Formula	System	Theory	Remark	log_10 K (25 °C)
complexation reaction [Ru(OH)₄(H₂O)₂] + H₂O₂ ⇌ [Ru(HO₂)(OH)₃(H₂O)₂] + H₂O in aqueous medium	ligand, in any protonation state: peroxide	LC-ωPBE-D3(BJ)/SMD//B3LYP-D4 with no outer waters	not checked against measurements, and ωB97M-V/SMD's mean absolute error on binding constants is 8.1 log units	4.0
the aqueous equilibrium [MoF(OH)3(H2O)2] + HF ⇌ [MoF2(OH)2(H2O)2] + H2O	-	PBE0-D3(BJ)/SMD//B3LYP-D4 with no outer waters	not checked against measurements, and ωB97M-V/SMD's mean absolute error on binding constants is 8.1 log units	7.3
aqueous complex formation ([Zr(OH)₂(H₂O)₆]^2+ + C₄H₆O₆ = [Zr(C₄H₄O₆)(H₂O)₆]^2+ + 2 H₂O)	ligand, in any protonation state: L-tartrate	LC-ωPBE-D3(BJ)/SMD//B3LYP-D4 with no outer waters	not checked against measurements, and ωB97M-V/SMD's mean absolute error on binding constants is 8.1 log units	9.6
exchange reaction HF + [GeF₄(OH)(H₂O)]⁻ ⇌ H₂O + [GeF₅(H₂O)]⁻ in aq. solution	-	ωB97M-V/C-PCM//B3LYP-D4 with no outer waters	not checked against measurements, and ωB97M-V/SMD's mean absolute error on binding constants is 8.1 log units	6.6